crystal, space group, system, theory, remark, result
Ti5MoC6, "C2/m, monoclinic", -, LDA, doubtful: it includes the strain energy of another functional's geometry, formation energy -0.84 eV per atom
Ag5CuSn2, "Pmm2, orthorhombic", uniaxially strained by -0.5% along [010], PBEsol+D3, -, density of states within about 0.2 eV of the Fermi level 0.281 states/eV per atom
SnP2, "P21/m, monoclinic", -, LDA, -, shear modulus (Hill average) 23.88 GPa; Young's modulus (Hill average) 58.73 GPa
Ga3AsSb2, "I-4m2, tetragonal", uniaxially strained by -2.4% along [001], PBEsol, -, lattice constant a 4.261 Å; lattice constant c 17.41 Å; density 5.544 g/cm³; mean distance to the nearest neighbour 2.560 Å; shortest distance from Ga to its first shell of neighbours 2.504 Å; longest distance from Ga to its first shell of neighbours 2.617 Å